amorphous Ga-Zn-O with Ga:Zn = 5:1, Ga atom (bonded to 4 O; 3.14 Å from the defect) at an O vacancy (charge 0; the missing O was bonded to 3 Ga; nearest metals Ga at 1.5 Å, Ga at 1.6 Å, Ga at 2.2 Å, Ga at 3.1 Å and Zn at 3.5 Å) by HSE06 on r2SCAN geometries (remark: such values missed their lab check; a learned potential made the glass) -> ⁷¹Ga NMR quadrupolar coupling parameter C_Q 10.1 MHz
amorphous Ga-Zn-O with Ga:Zn = 2:1, Ga atom (bonded to 4 O; 2.23 Å from the defect) at interstitial H (charge -1; as a hydroxyl; nearest metals Ga at 2.2 Å, Ga at 2.2 Å, Zn at 2.4 Å, Ga at 2.9 Å and Ga at 3.1 Å) by LAK on r2SCAN geometries (remark: such values missed their lab check; a learned potential made the glass; metals trap two of the electrons) -> ⁷¹Ga NMR quadrupolar coupling parameter C_Q 15.5 MHz
amorphous In-Ga-O with In:Ga = 1:2, Ga atom (bonded to 4 O; to 5 O without the defect; 1.97 Å from the defect) at an O vacancy with two H 3.5 and 4.1 Å away (charge 0; as two H on metals; the missing O was bonded to 1 In and 2 Ga; the metals nearest to the vacant site are Ga at 2.0 Å, In at 2.0 Å, Ga at 2.3 Å, In at 3.0 Å and In at 3.5 Å) by DFT (r2SCAN) (remark: such values missed their lab check; a learned potential made the glass) -> ⁷¹Ga NMR quadrupolar coupling parameter C_Q 31.4 MHz, EFG asymmetry parameter η 0.24
amorphous In-Ga-O with In:Ga = 1:5, Ga atom (bonded to 4 O; to 5 O without the defect; 2.72 Å from the defect) at interstitial H (charge +1; as a hydroxyl; nearest metals Ga at 2.3 Å, Ga at 2.5 Å, Ga at 2.6 Å, Ga at 2.7 Å and Ga at 2.9 Å) by LAK on r2SCAN geometries (remark: such values missed their lab check; a learned potential made the glass; the sign means little, as η is near 1) -> ⁷¹Ga NMR quadrupolar coupling parameter C_Q 21.3 MHz
glassy Ga2O3, Ga atom (bonded to 4 O; to 5 O without the defect; 2.23 Å from the defect) at an O vacancy (charge +2; the missing O was bonded to 3 Ga; nearest metals Ga at 2.1 Å, Ga at 2.1 Å, Ga at 2.2 Å, Ga at 3.1 Å and Ga at 3.1 Å) by HSE06 on r2SCAN geometries (remark: such values missed their lab check; a learned potential made the glass) -> ⁷¹Ga NMR quadrupolar coupling parameter C_Q 19.3 MHz
In-Ga-Zn oxide (amorphous, 2:3:1 metal atomic ratio), Ga atom (bonded to 4 O at 1.84 to 1.92 Å) (the lower in coupling of 2 such), no defects, quench #7 by DFT (r2SCAN) (remark: such values missed their lab check; a learned potential made the glass) -> ⁷¹Ga NMR quadrupolar coupling parameter C_Q -15.1 MHz, EFG asymmetry parameter η 0.57
amorphous Ga-Zn-O with Ga:Zn = 1:1, Ga atom (bonded to 4 O; 3.50 Å from the defect) at an O vacancy holding one H (charge -1; as H on metal; the missing O was bonded to 2 Ga and 1 Zn; nearest metals Ga at 1.7 Å, Ga at 2.0 Å, Zn at 2.2 Å, Ga at 3.6 Å and Ga at 3.6 Å) by HSE06 on r2SCAN geometries (remark: such values missed their lab check; a learned potential made the glass; metals trap two of the electrons) -> ⁷¹Ga NMR quadrupolar coupling parameter C_Q -16.3 MHz
amorphous In-Ga-O with In:Ga = 1:1, Ga atom (bonded to 4 O; 3.33 Å from the defect) at an O vacancy holding one H (charge -1; as H on metal; the missing O was bonded to 3 In and 1 Ga; nearest metals In at 1.6 Å, Ga at 1.7 Å, In at 2.4 Å, In at 2.4 Å and Ga at 3.6 Å) by LAK on r2SCAN geometries (remark: such values missed their lab check; a learned potential made the glass; metals trap two of the electrons, and in HSE06 such forms are almost never as stable as charge +1) -> ⁷¹Ga NMR quadrupolar coupling parameter C_Q 19.4 MHz
amorphous In-Ga-Zn oxide (In:Ga:Zn = 1:2:1), Ga atom (bonded to 4 O; 4.00 Å from the defect) at interstitial H (charge -1; as a hydroxyl; nearest metals Ga at 2.3 Å, Ga at 2.4 Å, In at 2.5 Å, Ga at 2.6 Å and In at 2.9 Å) by HSE06 on r2SCAN geometries (remark: such values missed their lab check; a learned potential made the glass; metals trap two of the electrons, and in HSE06 such forms are almost never as stable as charge +1; includes a lasting rearrangement of the glass) -> ⁷¹Ga NMR quadrupolar coupling parameter C_Q 13.4 MHz
amorphous In-Ga-O with In:Ga = 2:1, Ga atom (bonded to 4 O; 3.23 Å from the defect) at an O vacancy (charge +2; the missing O was bonded to 1 In and 2 Ga; nearest metals Ga at 2.1 Å, Ga at 2.2 Å, In at 2.3 Å, Ga at 3.2 Å and In at 3.5 Å) by LAK on r2SCAN geometries (remark: such values missed their lab check; a learned potential made the glass) -> ⁷¹Ga NMR quadrupolar coupling parameter C_Q 18.3 MHz
In-Ga-Zn oxide (amorphous, 1:4:1 metal atomic ratio), Ga atom (bonded to 4 O at 1.82 to 1.93 Å), no defects, quench #6 by HSE06 on r2SCAN geometries (remark: such values missed their lab check; a learned potential made the glass; the sign means little, as η is near 1) -> ⁷¹Ga NMR quadrupolar coupling parameter C_Q -20.3 MHz
glassy InGaZnO4, Ga atom (bonded to 5 O; 3.03 Å from the defect) at interstitial H (charge +1; as a hydroxyl; nearest metals Ga at 2.6 Å, In at 2.7 Å, In at 2.7 Å, Ga at 3.0 Å and Zn at 3.4 Å) by LAK on r2SCAN geometries (remark: such values missed their lab check; a learned potential made the glass; includes a lasting rearrangement of the glass; the sign means little, as η is near 1) -> ⁷¹Ga NMR quadrupolar coupling parameter C_Q 14.0 MHz
amorphous Ga-Zn-O with Ga:Zn = 1:5, Ga atom (bonded to 4 O; 3.16 Å from the defect) at an O vacancy (charge 0; the missing O was bonded to 1 Ga and 3 Zn; nearest metals Zn at 1.6 Å, Ga at 1.6 Å, Zn at 2.4 Å, Zn at 2.4 Å and Ga at 3.2 Å) by DFT (r2SCAN) (remark: such values missed their lab check; a learned potential made the glass) -> ⁷¹Ga NMR quadrupolar coupling parameter C_Q 15.1 MHz, EFG asymmetry parameter η 0.29